Zr2Ni3Pt3 [Pmmm, no. 47] by DFT-r2SCAN => EFG Vzz (Zr) -2.17 ×10²¹ V/m², quadrupole asymmetry parameter for zirconium 0.93, Zr quadrupolar coupling magnitude 9.23 MHz, highest Zr NQR frequency 2.47 MHz
MgHf3Co8 [P3m1, no. 156] by DFT-r2SCAN => EFG Vzz (Mg) -0.01 ×10²¹ V/m²
K2MoAs2O9 [P21/c, no. 14] by DFT-r2SCAN => EFG Vzz (Mo) -8.11 ×10²¹ V/m², quadrupole asymmetry parameter for molybdenum 0.84, Mo quadrupolar coupling magnitude 4.31 MHz, highest Mo NQR frequency 1.17 MHz
Rb3PtO2 [Pnnm, no. 58] by r2SCAN+rVV10 => EFG Vzz (O) -8.70 ×10²¹ V/m², quadrupole asymmetry parameter for oxygen 0.06, O quadrupolar coupling magnitude 5.38 MHz, highest O NQR frequency 1.61 MHz
Ba2Y3Se6 [C2/m, no. 12] by r2SCAN+rVV10 => EFG Vzz (Ba) -7.38 ×10²¹ V/m², quadrupole asymmetry parameter for barium 0.03, Ba quadrupolar coupling magnitude 42.1 MHz, highest Ba NQR frequency 21.1 MHz
YPd3Ga2 [P63/mmc, no. 194] by DFT-r2SCAN => EFG Vzz (Y) -3.21 ×10²¹ V/m², quadrupole asymmetry parameter for yttrium 0.00, EFG Vzz (Ga) 5.44 ×10²¹ V/m², quadrupole asymmetry parameter for gallium 0.00, Ga quadrupolar coupling magnitude 22.5 MHz, highest Ga NQR frequency 11.2 MHz
La5O4(TeO3)2Br3 [C2/m] by DFT-r2SCAN => EFG Vzz (Te) -48.0 ×10²¹ V/m², quadrupole asymmetry parameter for tellurium 0.15
V2WRu [P4/mmm, no. 123] by DFT-r2SCAN => EFG Vzz (Ru) 6.55 ×10²¹ V/m², quadrupole asymmetry parameter for ruthenium 0.00, Ru quadrupolar coupling magnitude 72.9 MHz, highest Ru NQR frequency 21.9 MHz
Cs2Na12S7 [P-3, no. 147] by DFT-r2SCAN => EFG Vzz (Cs) -3.58 ×10²¹ V/m², quadrupole asymmetry parameter for cesium 0.00, Cs quadrupolar coupling magnitude 0.297 MHz, highest Cs NQR frequency 0.064 MHz
ScRhIn4Ga [P4/mmm, no. 123] by DFT-r2SCAN => EFG Vzz (Sc) -1.11 ×10²¹ V/m², quadrupole asymmetry parameter for scandium 0.00, Sc quadrupolar coupling magnitude 5.88 MHz, highest Sc NQR frequency 1.26 MHz, EFG Vzz (Rh) 0.96 ×10²¹ V/m², quadrupole asymmetry parameter for rhodium 0.00
ScWMn [Imma, no. 74] by DFT-r2SCAN => EFG Vzz (Sc) 1.16 ×10²¹ V/m², quadrupole asymmetry parameter for scandium 0.78, Sc quadrupolar coupling magnitude 6.17 MHz, highest Sc NQR frequency 1.24 MHz, EFG Vzz (W) 15.2 ×10²¹ V/m², quadrupole asymmetry parameter for tungsten 0.84
CdZnF4 [I41/a] by DFT-r2SCAN => EFG Vzz (F) 6.14 ×10²¹ V/m², quadrupole asymmetry parameter for fluorine 0.87
Rb2AgLuCl6 [Fm-3m] by r2SCAN+rVV10 => EFG Vzz (Rb) 0.00 ×10²¹ V/m², EFG Vzz (Ag) 0.00 ×10²¹ V/m², EFG Vzz (Lu) 0.00 ×10²¹ V/m², EFG Vzz (Cl) 5.89 ×10²¹ V/m², quadrupole asymmetry parameter for chlorine 0.00, Cl quadrupolar coupling magnitude 11.6 MHz
Pd8In2As [P4/mmm, no. 123] by DFT-r2SCAN => EFG Vzz (As) -0.57 ×10²¹ V/m², quadrupole asymmetry parameter for arsenic 0.00, As quadrupolar coupling magnitude 4.28 MHz, highest As NQR frequency 2.14 MHz
ScHfZn3 [Cmcm, no. 63] by DFT-r2SCAN => EFG Vzz (Sc) -2.17 ×10²¹ V/m², quadrupole asymmetry parameter for scandium 0.12, Sc quadrupolar coupling magnitude 11.5 MHz, highest Sc NQR frequency 2.47 MHz, EFG Vzz (Hf) -21.8 ×10²¹ V/m², quadrupole asymmetry parameter for hafnium 0.22
HfPd7As2 [I4/mmm] by DFT-r2SCAN => EFG Vzz (Hf) -1.85 ×10²¹ V/m², quadrupole asymmetry parameter for hafnium 0.00, Hf quadrupolar coupling magnitude 151 MHz, highest Hf NQR frequency 32.3 MHz, EFG Vzz (As) 3.22 ×10²¹ V/m², quadrupole asymmetry parameter for arsenic 0.00